Calculated properties

Q: What does ωB97X-D3(BJ) give for the protolytic elimination of HBr from BHBr$_2$ + H$_2$ to form BH$_2$Br in the gas phase?
A: The newly formed B–H bond distance in product 1 is 1.19 Å, the MBO(B–H) for the new bond in the first product is 0.98, the charge on B in the first product from Hirshfeld population analysis is 0.15 e, the distance between the newly bonded H and Br atoms in the second product is 1.42 Å and the second-product Mayer bond order for the newly created H–Br bond is 0.99.